DFT results

With GGA-PBEsol, we obtain for Al3BN2P2 [P-4m2] (+0.8% biaxial strain in the (001) plane) a strain energy E<sub>s</sub> of 1.107 meV/atom and a half-trace of the in-plane stress tensor (compression negative) of 1.712 GPa.